With MS2, we obtain for a two-dimensional crystal of TiSnS₂Se₂ (P2/m, monoclinic) (2 monolayers) a N(E) within ~0.2 eV of E_F of 0.176 states/eV per atom. With r²SCAN, we obtain for a CsCNS(100) slab (Pnma, orthorhombic) (7.9 Å thick layer) an E_vac − E_VBM of 5.68 eV.